At the PBEsol level, BaMgY2O5 (Immm) shows an elastic Debye temperature θ$_D$ of 517.1 K.
According to PBEsol, beta-cristobalite SiO$_2$ (I-42d) has a median photon energy hν for optical transitions of 12.83 eV.
According to PBEsol, a neutral Te-site vacancy (site 4 of 4) in a sheet of Ga$_6$Te$_4$SeS (60 atoms per supercell, pure elements as reference) has an E$_f$ of 1.85 eV.
According to HSE06, Ag on the Pt site in rhombohedral Hf$_2$PtNiSi$_2$ (R3m) (1/4 substitution) has a theoretical largest E$_g$ near the Fermi energy of 0.843 eV and a theoretical energy gap between occupied and unoccupied states of 0.000 eV.
According to mBEEF, Ti on the In site in monoclinic InGa$_3$As$_2$Sb$_2$ (C2) (1/4 substitution) has a theoretical largest E$_g$ near the Fermi energy of 0.383 eV and a theoretical energy gap between occupied and unoccupied states of 0.383 eV.
At the sX-LDA level, the (100) surface of CdHgS2 (Pna21) (10.8 Å film) shows an ionisation energy of 6.36 eV.
At the HSE06 level, the (10-10) surface of SrAu2Cu (R-3m) (3.8 Å film) shows an electron work function of 4.43 eV.
According to PET-MAD-S 1.6 (machine-learned potential), the (110) surface of Pt5Ag (P4/mmm) (3.9 Å film) has a surface energy σ of 1.90 J m-2.
At the LDA level, a (1 0 0)-oriented surface of monoclinic SrIn$_2$I$_4$ (C2/m) (12.2 Å thick film) (remark: doubtful: it includes the strain energy of another functional's geometry) shows a surface energy σ of 0.09 J m-2.
According to PBEsol, Se substituting for Te (4-fold site) in Pt4AgTe8 (I-4m2) (1 in 16) has an energy of substitution of -0.03 eV.
At the LDA level, a neutral As-on-B antisite (next to 1 P) in B6P3AsSb2 (Cm) (36-atom cell, from the pure elements) (remark: doubtful: it includes the strain energy of another functional's geometry) shows an E$_f$ of 2.96 eV.
According to mTASK, Br substituting for O (site 4 of 4) in C2HO2 (P21/m) (1 in 16) has a total spin moment m$_s$ of the cell of 0.997 μB and a maximum spin magnetic moment on a single atom of 0.340 μB.
At the r2SCAN+D3(BJ) level, a (11-20)-oriented surface of rhombohedral Hf$_2$ZrNbN$_4$ (R-3m) (7.9 Å thick film) shows an electron work function of 3.46 eV.
At the r2SCAN+rVV10 level, Cr on the Al site in D03 Cu$_3$Al (1/8 substitution) shows a density of states N(E) averaged over approximately E$_F$ ± 0.4 eV of 0.264 states/eV per atom, an electron spin polarization in an energy window around E$_F$ of -1.00 %, a total spin moment m$_s$ of the cell of 4.017 μB and a maximum spin magnetic moment on a single atom of 3.518 μB.
According to r2SCAN, tetragonal Mn$_2$FeSi (I4/mmm) has a density of states N(E) averaged over approximately E$_F$ ± 0.4 eV of 0.753 states/eV per atom, an electron spin polarization in an energy window around E$_F$ of -11.18 % and a maximum spin magnetic moment on a single atom of 3.176 μB.
At the PBEsol level, a (11-20)-oriented surface of rhombohedral RbHS (R3m) (15.5 Å thick film) (remark: doubtful: this method may have relaxed the cell to another structure than the given one) shows a surface energy σ of 0.19 J m-2.
At the HSE06 level, a (0 0 1)-oriented surface of orthorhombic SrAg$_2$GeS$_4$ (I222) (7.6 Å thick film) shows an ionisation energy of 6.04 eV.
According to WC, Y on the In site (6-fold site) in trigonal Ni$_2$In$_3$ (P-3m1) (5.56% Y doping) has a density of states N(E) averaged over approximately E$_F$ ± 0.4 eV of 0.360 states/eV per atom.
According to PBEsol, Co on the Ti site in rhombohedral BaTiO$_3$ (1/9 substitution) has a total spin moment m$_s$ of the cell of 5 μB and a maximum spin magnetic moment on a single atom of 2.962 μB.
According to HISS, CaCu2O3 (Pmmn) (remark: doubtful: the average over energy may be far from the value at the Fermi level itself, and can even change the other way) has a density of states N(E) averaged over approximately E$_F$ ± 0.4 eV of 0.168 states/eV per atom.
At the HISS level, Mn on the Co site (site 2 of 2) in rhombohedral Fe$_3$Co$_4$ (R-3m) (1/16 substitution) shows a density of states N(E) averaged over approximately E$_F$ ± 0.4 eV of 0.179 states/eV per atom, an electron spin polarization in an energy window around E$_F$ of 1.82 %, a total spin moment m$_s$ of the cell of 68.43 μB and a maximum spin magnetic moment on a single atom of 3.916 μB.
At the HSE06 level, a (1 0 0)-oriented surface of tetragonal MnPdP (P4/nmm) (3.6 Å thick film) (remark: doubtful: it includes the strain energy of another functional's geometry) shows a surface energy σ of 0.49 J m-2.
According to PBEsol, Ni on the Co site in tetragonal Rh$_4$CoAl$_5$ (P4/mmm) (1/4 substitution) (remark: doubtful) has a total spin moment m$_s$ of the cell of 0.741 μB.
According to SOGGA, Bi on the Cd site (next to 4 S) in monoclinic Cd$_2$Zn$_4$S$_5$Se (Pm) (1/4 substitution) has a total spin moment m$_s$ of the cell of 0.902 μB and a maximum spin magnetic moment on a single atom of 0.272 μB.
At the r2SCAN level, a (0 0 1)-oriented surface of tetragonal FeZn$_2$ (I4$_1$/amd) (10.9 Å thick film) shows a surface energy σ of 1.91 J m-2.
At the SevenNet-l3i5 (machine-learned potential) level, Zn on the Cu site in CuAu-ordered CuAlS$_2$ (1/16 substitution) shows an energy of substitution of -0.27 eV.
According to v2-sregTM, a (1 1 0)-oriented surface of B20 PdAl (13.7 Å thick film) has a density of states N(E) averaged over approximately E$_F$ ± 0.2 eV of 0.363 states/eV per atom.
At the r2SCAN level, Cd2Sn2PSb3 (C2) shows an enthalpy of formation of -0.09 eV atom⁻¹.
According to rev-vdW-DF2, an isolated sheet of hexagonal ZrTe$_2$ (P6$_3$mc) (3L) has a density of states N(E) averaged over approximately E$_F$ ± 0.2 eV of 0.343 states/eV per atom.
According to HSE06, a (1 1 0)-oriented surface of monoclinic Cd$_2$Mn$_3$O$_8$ (C2/m) (10.0 Å thick film) (remark: not the ground state) has a maximum spin magnetic moment on a single atom of 2.777 μB.
According to BEEF-vdW, a (1 1 0)-oriented surface of orthorhombic InGa$_2$As$_3$ (C222$_1$) (16.5 Å thick film) has a theoretical smallest direct gap of 0.972 eV.
According to HSE06, tetragonal NbV$_5$Ni$_2$ (P-4m2) has an atomic volume of 12.9 Å³/atom.